Calculated properties

reaction Co(CO)3(NO)(g) + 2 SiH3N(CH3)2(g) → CoSi2(s) + 2 CH3NCH2(g) + 3 CO(g) + 4 H2(g) + NO(g)
functional: ωB97M-V with measured sublimation enthalpies and rev-vdW-DF2's formation energy of the solid
remark: this method missed its lab check
heat of reaction at 298 K (ΔH): 1.64 eV

the reaction Ru(cod)(CO)3(g) + 2 H2(g) → Ru(s) + 4 C2H4(g) + 3 CO(g), cod: 1,5-cyclooctadiene
functional: ωB97M-V with measured sublimation enthalpies
remark: this method missed its lab check
heat of reaction at 298 K (ΔH): 2.12 eV

reaction 13/5 Al(CH3CH(CH2)CH3)3(g) + Ni(CH2CHCH2)Cp(g) → NiAl(s) + 8/5 AlCp(g) + 39/5 CH3C(CH2)CH3(g) + 49/10 H2(g)
functional: ωB97M-V with measured sublimation enthalpies and rev-vdW-DF2's formation energy of the solid
remark: this method missed its lab check
heat of reaction at 298 K (ΔH): 4.12 eV

reaction 1/2 [RhCl3]2(g) + 3/2 SiH4(g) → Rh(s) + 3/2 SiCl2(g) + 3 H2(g)
functional: ωB97M-V with measured sublimation enthalpies
remark: this method missed its lab check
heat of reaction at 298 K (ΔH): -2.81 eV

reaction IrCl(CO)3(g) + 1/6 B2H6(g) → Ir(s) + 1/3 BCl3(g) + 3 CO(g) + 1/2 H2(g)
functional: CCSD(T) with measured sublimation enthalpies
heat of reaction at 298 K (ΔH): 0.81 eV

reaction Mo(C₆H₆)₂(g) + 4 SiHCl₃(g) → MoSi₂(s) + 2 C₆H₆(g) + 2 SiCl₄(g) + 4 HCl(g)
functional: ωB97M(2) with measured sublimation enthalpies and rev-vdW-DF2's formation energy of the solid
remark: the same calculation in ωB97M-V missed its lab check
heat of reaction at 298 K (ΔH): 0.21 eV

reaction 3 Rh(acac)(CO)2(g) + 4/3 Si3H8(g) → Rh3Si4(s) + 3 CH3CCH(g) + 3 CH2CO(g) + 6 CO(g) + 23/6 H2(g) + 3 H2O(g), acac: acetylacetonate
functional: ωB97M-V with measured sublimation enthalpies and rev-vdW-DF2's formation energy of the solid
remark: this method missed its lab check
heat of reaction at 298 K (ΔH): 2.95 eV

reaction WBr5(g) + 2 SiH3N(CH3)2(g) → WSi2(s) + 2 HN(CH3)2(g) + 5/2 Br2(g) + 2 H2(g)
functional: ωB97M-V with measured sublimation enthalpies and rev-vdW-DF2's formation energy of the solid
remark: this method missed its lab check
heat of reaction at 298 K (ΔH): 1.95 eV

reaction Ir(Me-amd)(CO)2(g) + 1/2 [AlI3]2(g) → IrAl(s) + CH3NC(CH3)NCH2(g) + 2 CO(g) + 1/2 H2(g) + 3/2 I2(g), Me-amd: N,N'-dimethylacetamidinate
functional: ωB97M(2) with measured sublimation enthalpies and rev-vdW-DF2's formation energy of the solid
remark: the same calculation in ωB97M-V missed its lab check
heat of reaction at 298 K (ΔH): 4.37 eV

reaction Rh(C2H4)2Cp(g) + SiHCl3(g) + 3/2 H2(g) → RhSi(s) + CpH(g) + 2 C2H4(g) + 3 HCl(g)
functional: CCSD(T) with measured sublimation enthalpies and rev-vdW-DF2's formation energy of the solid
heat of reaction at 298 K (ΔH): 0.71 eV

reaction Ni(tmeda)Cl2(g) + 2 SiH2Cl2(g) → NiSi(s) + tmeda(g) + SiCl2(g) + 4 HCl(g), tmeda: tetramethylethylenediamine
functional: ωB97M-V with measured sublimation enthalpies and rev-vdW-DF2's formation energy of the solid
remark: this method missed its lab check
heat of reaction at 298 K (ΔH): 3.04 eV

the reaction NbF5(g) + 9/2 SiH3N(CH3)2(g) → NbSi2(s) + 9/2 CH3NCH2(g) + 5/2 SiF2(g) + 9 H2(g)
functional: ωB97M(2) with measured sublimation enthalpies and rev-vdW-DF2's formation energy of the solid
remark: the same calculation in ωB97M-V missed its lab check
heat of reaction at 298 K (ΔH): 5.60 eV

the reaction MoH2(EtCp)2(g) + 2 (CH3)2NNH2(g) → Mo(s) + 2 CH3NCH2(g) + 6 C2H4(g) + 2 HCN(g)
functional: ωB97M(2) with measured sublimation enthalpies
remark: the same calculation in ωB97M-V missed its lab check
heat of reaction at 298 K (ΔH): 4.99 eV

net ALD reaction Pt(PF₃)₄(g) + 1/2 Si₂H₆(g) → PtSi(s) + 3/2 H₂(g) + 4 PF₃(g)
functional: ωB97M(2) with measured sublimation enthalpies and rev-vdW-DF2's formation energy of the solid
remark: the same calculation in ωB97M-V missed its lab check
heat of reaction at 298 K (ΔH): 0.33 eV

reaction 31 Ni(Me-amd)2(g) + 12 SiH4(g) → Ni31Si12(s) + 62 CH3NC(CH3)NCH2(g) + 55 H2(g), Me-amd: N,N'-dimethylacetamidinate
functional: ωB97M(2) with measured sublimation enthalpies and rev-vdW-DF2's formation energy of the solid
remark: the same calculation in ωB97M-V missed its lab check
heat of reaction at 298 K (ΔH): 48.08 eV

reaction 3 Mo(C6H6)2(g) + SiH3CH3(g) → Mo3Si(s) + 37/6 C6H6(g) + 5/2 H2(g)
functional: CCSD(T) with measured sublimation enthalpies and rev-vdW-DF2's formation energy of the solid
heat of reaction at 298 K (ΔH): -5.70 eV

conversion of Co(CO)₄(g) + SiH₂I₂(g) into CoSi(s) + 4 CO(g) + 2 HI(g)
functional: ωB97M-V with measured sublimation enthalpies and rev-vdW-DF2's formation energy of the solid
remark: this method missed its lab check
heat of reaction at 298 K (ΔH): -0.06 eV

reaction Ni(CH2CHCH2)Cp(g) + 6 SiH2I2(g) → NiSi2(s) + CpH(g) + 4 SiHI3(g) + CH3CHCH2(g) + 3 H2(g)
functional: ωB97M-V with measured sublimation enthalpies and rev-vdW-DF2's formation energy of the solid
remark: this method missed its lab check
heat of reaction at 298 K (ΔH): -2.87 eV

reaction 3 Ir(EtCp)(cod)(g) + 5 SiH3CH3(g) → Ir3Si5(s) + 3 cyclo[C(CHCH3)CHCHCHCH](g) + 3 CHCCCH(g) + 17/2 C2H2(g) + 23 H2(g), cod: 1,5-cyclooctadiene
functional: ωB97M-V with measured sublimation enthalpies and rev-vdW-DF2's formation energy of the solid
remark: this method missed its lab check
heat of reaction at 298 K (ΔH): 34.65 eV

reaction Co(acac)3(g) + Al(CH3)3(g) → CoAl(s) + 4 CH3CCH(g) + 6 CO(g) + 7 H2(g), acac: acetylacetonate
functional: ωB97M-V with measured sublimation enthalpies and rev-vdW-DF2's formation energy of the solid
remark: this method missed its lab check
heat of reaction at 298 K (ΔH): 12.71 eV

reaction Ru(acac)3(g) + Al(CH3)3(g) → RuAl(s) + Hacac(g) + 3/2 CH3CCC(CH3)O(g) + CH3CHO(g) + 3/2 CO(g) + 1/2 H2(g) + 2 CH4(g), Hacac: acetylacetone (enol), acac: acetylacetonate
functional: ωB97M(2) with measured sublimation enthalpies and rev-vdW-DF2's formation energy of the solid
remark: the same calculation in ωB97M-V missed its lab check
heat of reaction at 298 K (ΔH): 2.09 eV

the reaction TiBr4(g) + Si2Cl6(g) + 5 H2(g) → TiSi2(s) + 4 HBr(g) + 6 HCl(g)
functional: ωB97M(2) with measured sublimation enthalpies and rev-vdW-DF2's formation energy of the solid
remark: the same calculation in ωB97M-V missed its lab check
heat of reaction at 298 K (ΔH): 6.89 eV

the reaction 6 Al(CH3CH(CH2)CH3)3(g) + Ru(C6H6)(chd)(g) → RuAl6(s) + chd(g) + C6H6(g) + 17/2 CH3CH(CH3)CH3(g) + 19/2 CH3C(CH2)CH3(g) + 1/2 H2(g), chd: 1,3-cyclohexadiene
functional: ωB97M-V with measured sublimation enthalpies and rev-vdW-DF2's formation energy of the solid
remark: this method missed its lab check
heat of reaction at 298 K (ΔH): -1.66 eV

reaction 21 AlH3(N(CH3)3)(g) + 2 RhF6(g) → Rh2Al9(s) + 12 AlF(g) + 21 N(CH3)3(g) + 63/2 H2(g)
functional: ωB97M-V with measured sublimation enthalpies and rev-vdW-DF2's formation energy of the solid
remark: this method missed its lab check
heat of reaction at 298 K (ΔH): -23.24 eV